{"formula": "S at the [1-210](20-21) STGB in hcp Ru (tilt axis [1-210], boundary plane (20-21))", "case": "Γ = 1/0.72 atoms/nm²", "xc": "RPBE", "remark": "the same calculation in r2SCAN missed its lab check", "solute segregation energy to the lowest-energy site from a substitutional site in bulk Ru (negative if bound) [eV]": -1.43}